Simulation summary

HfZr$_2$ [P6/mmm, #191], -1.5% equibiaxial strain in (0001) / HSE06 / min. optical phonon freq. at Γ (imag. as negative): 118.4 cm^-1
Al7In [Fm-3m] / r²SCAN / atomic volume: 17.1 Å3/atom
RbHI2 [I4/mcm] / r²SCAN (remark: without LO-TO splitting) / highest Γ-point phonon frequency: 756 cm^-1
Mg$_3$ScAg$_4$ [P4/mmm, #123] / PBEsol / compression modulus: 76 GPa
CaCuP [P6$_3$/mmc, #194] / LDA / density of electronic states g(E) within roughly 0.2 eV on either side of the Fermi level: 0.151 states/eV per atom
LaTiP2 [R-3m] / PET-OMAD-S (machine-learned potential) / min. optical phonon freq. at Γ (imag. as negative): 141.4 cm^-1
Ir$_2$Ni$_4$In$_2$BC [I4/mmm, #139] / r²SCAN / cell length a: 5.569 Å / lattice constant c: 8.071 Å / density ρ: 11.56 g/cm³ / average nearest-neighbor distance: 2.123 Å
MgMo$_2$Si$_2$ [P4/mbm, #127] / optB88-vdW / density of electronic states g(E) within roughly 0.2 eV on either side of the Fermi level: 0.234 states/eV per atom
Ba$_4$Zn$_3$HgAs$_4$ [P1, #1] / r2SCAN+D3(BJ)-ATM / atomic volume: 28.7 Å3/atom
HfZr$_3$C [Pm-3m, #221], in the unit cell of HfZr$_3$O / AM05 / density of electronic states g(E) within roughly 0.2 eV on either side of the Fermi level: 1.086 states/eV per atom
PdAl$_2$F$_6$ [Fm-3m, #225], in the unit cell of PdTl$_2$F$_6$ / DD-RSH-CAM / theoretical electronic band gap: 3.32 eV
Ag$_2$GaAlS$_4$ [I-4, #82] / r²SCAN / formation energy: -0.79 eV per atom
Hf$_2$Zr$_2$CN$_3$ [Pmm2, #25] / r²SCAN / density ρ: 10.21 g/cm³ / average nearest-neighbor distance: 2.276 Å / cell length a: 3.243 Å / unit-cell edge length b: 4.580 Å / lattice constant c: 6.496 Å / average distance from the Zr site to its 6 nearest neighbors: 2.307 Å
Li3Ga [Fm-3m], -1.2% biaxial strain in the (110) plane / PBEsol / atomic volume: 15.3 Å3/atom
CuPb$_2$As$_3$ [Cc, #9] / r²SCAN / cell length a: 7.416 Å / unit-cell edge length b: 12.80 Å / lattice constant c: 7.391 Å / density ρ: 7.083 g/cm³ / average nearest-neighbor distance: 2.495 Å / interaxial angle β in the conventional cell: 110.1 °
Ca$_2$Rh$_3$In [R-3m, #166] / rVV10 / density of electronic states g(E) within roughly 0.2 eV on either side of the Fermi level: 0.721 states/eV per atom